Formula; Case; Functional; Remark; Result
tantalum interstitial in amorphous Cu₅₀Ta₅₀; initially placed in the largest voids and relaxed, averaged over sites; PBEsol on r2SCAN geometries; "not checked against measurements; a learned potential made the glass; other atoms move most in some hops"; solution energy at the saddle point of the lowest-barrier hop, relative to bulk Ta 2.24 eV
nickel interstitial in amorphous Ni₅₀Zr₅₀; initially placed in the largest voids and relaxed, averaged over sites; PBEsol on r2SCAN geometries; "not checked against measurements; a learned potential made the glass; some hops end in hardly any well"; solution energy at the saddle point of the lowest-barrier hop, relative to bulk Ni 0.28 eV
aluminum interstitial in amorphous Ni₅₅W₄₅; initially placed in the largest voids and relaxed, averaged over sites; r²SCAN; "not checked against measurements; a learned potential made the glass; other atoms move most in some hops"; solution energy at the saddle point of the lowest-barrier hop, relative to bulk Al 1.65 eV
titanium interstitial in amorphous Ru₇₀Ta₃₀; initially placed in the largest voids and relaxed, averaged over sites; PBEsol on r2SCAN geometries; "not checked against measurements; a learned potential made the glass; some hops end in hardly any well"; solution energy at the saddle point of the lowest-barrier hop, relative to bulk Ti 0.89 eV
magnesium interstitial in amorphous Ru₅₀Ta₅₀; initially placed in the largest voids and relaxed, averaged over sites; r²SCAN; "not checked against measurements; a learned potential made the glass; other atoms move most in some hops"; solution energy at the saddle point of the lowest-barrier hop, relative to bulk Mg 2.54 eV
ruthenium interstitial in amorphous Ni₅₀Zr₅₀; initially placed in the largest voids and relaxed, averaged over sites; PBEsol on r2SCAN geometries; "not checked against measurements; a learned potential made the glass; other atoms move most in some hops; some hops don't start from their lowest state"; solution energy at the saddle point of the lowest-barrier hop, relative to bulk Ru 0.60 eV
an extra Mo atom in amorphous Ru50Zr50; relaxed from the largest voids, mean over sites; r²SCAN; "not checked against measurements; a learned potential made the glass; some hops end in hardly any well; other atoms move most in some hops; some hops don't start from their lowest state"; solution energy at the saddle point of the lowest-barrier hop, relative to bulk Mo 2.04 eV
molybdenum interstitial in amorphous Ni₅₅W₄₅; initially placed in the largest voids and relaxed, averaged over sites; r²SCAN; "not checked against measurements; a learned potential made the glass; other atoms move most in some hops"; solution energy at the saddle point of the lowest-barrier hop, relative to bulk Mo 2.92 eV
aluminum interstitial in amorphous Cu₅₀Zr₅₀; initially placed in the largest voids and relaxed, averaged over sites; PBEsol on r2SCAN geometries; "not checked against measurements; a learned potential made the glass; other atoms move most in some hops"; solution energy at the saddle point of the lowest-barrier hop, relative to bulk Al 0.47 eV
titanium interstitial in amorphous Ru₈₀P₂₀; initially placed in the largest voids and relaxed, averaged over sites; PBEsol on r2SCAN geometries; "not checked against measurements; a learned potential made the glass; other atoms move most in some hops"; solution energy at the saddle point of the lowest-barrier hop, relative to bulk Ti 0.79 eV
an extra Rh atom in amorphous Ru72B28; relaxed from the largest voids, mean over sites; PBEsol on r2SCAN geometries; "not checked against measurements; a learned potential made the glass; other atoms move most in some hops"; solution energy at the saddle point of the lowest-barrier hop, relative to bulk Rh 2.38 eV
an extra W atom in amorphous Ru70Ta30; relaxed from the largest voids, mean over sites; PBEsol on r2SCAN geometries; "not checked against measurements; a learned potential made the glass; some hops end in hardly any well"; solution energy at the saddle point of the lowest-barrier hop, relative to bulk W 2.32 eV
iridium interstitial in amorphous Cu₅₀Ta₅₀; initially placed in the largest voids and relaxed, averaged over sites; r²SCAN; "not checked against measurements; a learned potential made the glass; other atoms move most in some hops"; solution energy at the saddle point of the lowest-barrier hop, relative to bulk Ir 0.99 eV
an extra Ni atom in amorphous Ni60Nb40; relaxed from the largest voids, mean over sites; r²SCAN; "not checked against measurements; a learned potential made the glass; other atoms move most in some hops"; solution energy at the saddle point of the lowest-barrier hop, relative to bulk Ni 1.43 eV
copper interstitial in amorphous Ru₈₀P₂₀; initially placed in the largest voids and relaxed, averaged over sites; PBEsol on r2SCAN geometries; "not checked against measurements; a learned potential made the glass; other atoms move most in some hops"; solution energy at the saddle point of the lowest-barrier hop, relative to bulk Cu 1.82 eV
copper interstitial in amorphous Pd₈₀Si₂₀; initially placed in the largest voids and relaxed, averaged over sites; RPBE on r2SCAN geometries; "not checked against measurements; a learned potential made the glass; some hops end in hardly any well"; solution energy at the saddle point of the lowest-barrier hop, relative to bulk Cu 1.14 eV
ruthenium interstitial in amorphous Cu₅₀Zr₅₀; initially placed in the largest voids and relaxed, averaged over sites; RPBE on r2SCAN geometries; "not checked against measurements; a learned potential made the glass; some hops end in hardly any well"; solution energy at the saddle point of the lowest-barrier hop, relative to bulk Ru 0.00 eV
silver interstitial in amorphous Ru₅₀Ta₅₀; initially placed in the largest voids and relaxed, averaged over sites; RPBE on r2SCAN geometries; "not checked against measurements; a learned potential made the glass; some hops end in hardly any well"; solution energy at the saddle point of the lowest-barrier hop, relative to bulk Ag 2.76 eV